Simulation summary

| Compound | Space group | Case | Method | Remark | Result |
|---|---|---|---|---|---|
| amorphous oxide with a metal composition of In:Ga:Zn = 2:1:2 | - | O atom (of a hydroxyl; neighbours Ga at 2.04 Å (which has 5 O), Ga at 2.07 Å (5 O), Zn at 2.13 Å (5 O); H at 0.974 Å; 0.97 Å from the defect) at interstitial H (charge +1; as a hydroxyl; nearest metals Ga at 2.3 Å, Zn at 2.4 Å, Ga at 2.5 Å, Ga at 2.9 Å and In at 3.3 Å), broadened by 1 eV, energy scale aligned to the experimental peak of ZnO | LAK with a full core hole on r2SCAN geometries | not checked against measurements; a learned potential made the glass; includes a lasting rearrangement of the glass | oxygen K-edge photoabsorption cross section at peak 1 of 3 2.11 Mb; oxygen K-edge photoabsorption cross section at peak 2 of 3 0.74 Mb; O K-edge XANES peak cross-section (peak 3 of 3) 0.58 Mb |
| S in fcc Cu: grain-boundary diffusion, Σ9 (221)[1-10] symmetric tilt | - | - | PBEsol | the same calculation in r2SCAN missed its lab check | excess energy of S on a substitutional site over the most favorable S configuration there 0.00 eV; excess energy of the S_Cu–V_Cu defect complex over the most favorable S state there 0.39 eV; S interstitial(cy) energy relative to the S ground-state configuration there 0.30 eV |
| gas-phase dissociative electron attachment e⁻ + ZnCl(dmp) → Zn(dmp)⁻ (rearranged) + Cl | - | dmp: 3-dimethylaminopropyl | ωB97M-V//ωB97X-D3(BJ) | not checked against measurements | 0 K thermochemical limit for the reaction 4.41 eV |
| CaTiO3 (perovskite, 8 f.u. cell, 5 Sn in place of Ti) | - | P1, one SQS, σij = 0, pseudocubic frame with a ≤ b ≤ c | PBEsol | the same calculation in r2SCAN+rVV10 missed its lab check | soft-mode frequency along the a axis 119 cm-1; soft-mode frequency along the b axis 203 cm-1; soft-mode frequency along the c axis 270 cm-1; soft-mode share of the a-axis lattice permittivity 0.14; ratio of the soft-mode dielectric strength to the ionic permittivity along b 0.10; relative contribution of the soft mode to the lattice dielectric constant along c 0.16 |
| amorphous Al2O3 surface with an OH density of 7.2 nm⁻² | - | MoO2Cl2 adsorbed on a full inhibitor layer of trichloro(propyl)silane (bound by Si(nPr)Cl3 + H* → SiC3H7Cl2* + HCl; 2.7 per nm²), less one molecule per cell,, lateral cell area: 1.11 nm² | rev-vdW-DF2//r2SCAN+rVV10 | not checked against measurements; one patch of a glass that a learned potential made; the slab has a lower form | molecular adsorption energy (negative if bound) -0.92 eV |
| α-quartz SiO2 | P3221 | Br_O defect, μ_tot(q = +1) = 0 μB, μ_tot(q = 0) = 1 μB | DD-r2SCAN | one vibration describes it poorly; from an extrapolated curve; such values missed their lab check | Huang–Rhys S of the final charge state 0 after a vertical transition at the geometry of charge state +1 84 |
| 2H-WSe2 | - | Au_i defect, Δμi = 0 for all elements, relative to the elemental phases | HSE06 | a lower state may be missing; not checked against measurements | defect formation energy E^f for a mid-gap Fermi level 2.91 eV; stable charge state q at midgap EF 1 e; E_f(q = +1, EF = E_VBM) 2.15 eV; E_f(q = 0, EF = E_VBM) 3.36 eV; E_f(q = -1, EF = E_VBM) 4.64 eV |
| Cl-covered Si0.5Ge0.5(100)(2×1) (two Cl per dimer, one on each atom) | - | one impact of a neutral 25 eV Ar atom, incident along the normal, aimed at a point 0.1 Å from the highest atom, which is Cl, on a line that passes 0.10 Å from Cl 2.0 Å above the top and 0.75 Å from Ge at the top, slab at 0 K, at the moment of the greatest force on the projectile | r2SCAN | not checked against measurements; one trajectory, not a mean | potential energy referenced to the undisturbed surface and a distant projectile 14.07 eV |
| 4H-SiC | - | Ta_i defect, 4H polytype, charge 0, spin 1/2, about C3v symmetry, nucleus: Si with 4 C at 1.86 to 2.00 Å and 1 Ta at 2.47 Å, 2.47 Å from the atom with the most spin, mean of 3 alike | HSE06 | - | Voronoi spin population of the atom 0.047 electrons; integrated p spin density inside the atomic PAW sphere 0.002 electrons; atomic d spin population ρd (PAW sphere) 0.009 electrons |
| clean W(110) surface | - | one impact of a neutral 15 eV Ar atom, incident along the normal, aimed at a point 0.1 Å from the middle of the widest gap between the top atoms, on a line that passes 1.57 Å from W at the top and 1.73 Å from W at the top, slab at 0 K | r2SCAN molecular dynamics | one trajectory, not a mean | max. Ar depth relative to the highest host atom (positive below, negative above) -0.78 angstrom; r_min(projectile–W) over the trajectory 1.90 angstrom; maximum recoil energy Er,max of W slab atoms 2.09 eV |
| [Ge(HO2)2(OH)4]2− in water | - | octahedral, singlet, ligand bound by 2 O, protonated at O ×2; ligand, in any protonation state: peroxide | B3LYP-D4/C-PCM with no outer waters | - | shortest Ge–O_lig distance 1.988 angstrom; longest bond length from Ge to the ligand's O 2.012 Å; min. bond length (Ge-OH) 1.871 angstrom; longest Ge–O(hydroxide) bond length 1.918 angstrom |
| third transition state in the aqueous cleavage of the Si-N bond of SiF2-NH in the ring SiF2NH(SiH2NH)2 (a cluster model of silicon nitride) by acid hydrolysis with H3O⁺ | - | 3 further explicit waters, etchant at 1 mol/L, associative path; at this point: 2 H transfers | B3LYP-D4/C-PCM | - | Si–N distance to the leaving group 1.823 angstrom; imaginary frequency magnitude 922 cm-1 |
| rhombohedral LaAlO3 | R-3c | vacancy of O, charge 0, atom: Al with 5 O at 1.88 to 1.90 Å, 1.9 Å from the defect | r2SCAN ΔSCF | such values missed their lab check, which had only other elements | Al 2p BE shift vs. pristine crystal -0.46 eV; initial-state contribution to the Al 2p core-level shift relative to the perfect crystal 0.02 eV; ΔEB(Al 2p) due to final-state effects (vs. the pristine host) -0.48 eV |
| SiF3N(CH3)2 adsorbed on Si-terminated MnP-type RhSi(011) (axes b < a < c) | - | - | r2SCAN+rVV10//rev-vdW-DF2 | the same calculation in rev-vdW-DF2 missed its lab check | binding energy to the surface (negative if bound) -1.10 eV; formation energy referenced to gas-phase CH4, NH3, SiH4, HF and H2 -3.75 eV |
| monoclinic HfO2 | P21/c | As_i defect | HSE06 | a lower state may be missing; this method missed its lab check | upper limit of the stable charge-state range 5 e; lower limit of the stable charge states -3 e |
| MgO | - | P_O defect, charge +1, spin 1, about D3d symmetry, nucleus: Mg with 5 O at 1.93 to 2.15 Å and 1 P at 2.35 Å, 2.35 Å from the atom with the most spin, mean of 6 alike | PBEsol on HSE06 geometries | - | CQ(²⁵Mg) -7.61 MHz; Voronoi spin population of the atom 0.038 electrons |
| amorphous oxide with a metal composition of In:Ga:Zn = 2:3:1 | - | Ga atom (bonded to 4 O at 1.83 to 1.96 Å), defect-free, melt-quenched sample 2 | r2SCAN with semicore states | such values missed their lab check; a learned potential made the glass | NQCC C_Q for Ga-71 30.2 MHz |
| Hf0.5Zr0.5O2 (Pca2₁) doped with Si at 3.12% of the cation sublattice | - | zero external stress, one Zr16Hf15SiO64 SQS supercell, one domain, index 1 for the long axis and 3 for the polar axis, pointing along P relative to fluorite | r2SCAN+rVV10 | not checked against measurements | 33 component of the piezoelectric stress tensor e -1.31 C/m²; 31 component of the piezoelectric stress tensor e -1.54 C/m²; 32 component of the piezoelectric stress tensor e -1.60 C/m²; 15 component of the piezoelectric stress tensor e -0.18 C/m²; 24 component of the piezoelectric stress tensor e 0.73 C/m² |
| GaN | - | F_i defect | HSE06 | a lower state may be missing; the host's gap may be too narrow; this method missed its lab check | charge-state transition level (1+/1-) referenced to the VBM 0.73 eV; charge-state transition level (1+/1-) under the CBM 2.49 eV |
| the gas-phase reaction CH3CH2OH + Si(O)(OSiH3)2 → Si(OH)(OSiH3)2(OCH2CH3) | - | second reactant: a molecular model of a silanone, which is an Si=O; surface modeled: silica | ωB97X-D3(BJ) | - | H···O distance for the cleaved bond in the product 2.74 angstrom; Mayer bond order (MBO) of the cleaved H–O bond in the product 0.00; H–O internuclear separation for the product's new bond 0.96 angstrom; MBO(H–O) for the new bond in the product 0.93; Si–O internuclear separation for the product's new bond 1.63 angstrom; MBO(Si–O) for the new bond in the product 1.24 |
| layered hexagonal (held flat) Al0.75Sc0.25N with La on 16.7% of the cation sites | - | clamped to the wurtzite phase's (0001) plane at -2% biaxial strain, one quasi-random Al28Sc12La8N48 cell | PBEsol | not checked against measurements | cell length a 3.300 angstrom; c lattice parameter 5.328 angstrom |
| CH2CHC* → CHCHC* + H* on Co/Si-terminated CoSi(100) | - | - | r2SCAN+rVV10//rev-vdW-DF2 | not checked against measurements; the slab's lower magnetic state isn't used | ΔE of reaction with adsorbates at infinite separation 0.23 eV |
| Mn replacing Rh at the coincidence interface of RhAl(110) with O-terminated α-quartz SiO2(0001) | - | substituting for Rh 0.3 Å from the interface plane, towards the SiO2, one solute atom per 1.25 nm², matched at 10:6 surface cells, rotated by 0°, SiO2 strained by 0.9% and -1.1% | r2SCAN | not checked against measurements; an idealized interface, with no sites tried inside the SiO2; the partner has distorted; the solute relaxes over 1 Å off that site | solute binding energy relative to a substitutional site in bulk RhAl, negative if bound -1.53 eV |
| non-crystalline Si3N4 with 4.3 surface NH2 and 4.3 surface NH per square nanometer | - | (cyclopentadienyl)tris(dimethylamido)hafnium adsorbed on a full inhibitor layer of acetylacetone (enol) (bound by Hacac + NH2* → C5H7O2* + NH3; 3.4 per nm²), lateral cell area: 1.16 nm² | r2SCAN+rVV10 | one patch of a glass that a learned potential made; the slab has a lower form | d_min(Hf_molecule–O_inhibitor) 2.35 angstrom; precursor Hf height above the top non-hydrogen atom of the undisturbed layer 2.3 angstrom; net Bader charge of the adsorbed molecule -0.01 e |